We ran r²SCAN ΔSCF on r²SCAN+rVV10 geometries on a surface Hf atom (bonded to 6 O, and to Cl of the adsorbate; 0.8 Å below the adsorbate-free surface's top heavy atom; one of 4 alike) beside reacted NbCl5 (split into Cl4Nb (on Hf and O) and Cl (on Hf)) on clean m-HfO2(-111) (coverage 0.76 per nm²) (remark: its lab check passed, but had no case like this; its calibration, in a metal, may not carry over; other products may be lower; less sure for a transition metal in a compound) and found that its binding energy Eb of the hafnium 4f7/2 level with respect to the vacuum level of the surface without adsorbates (calibrated to one measured line) is 21.61 eV.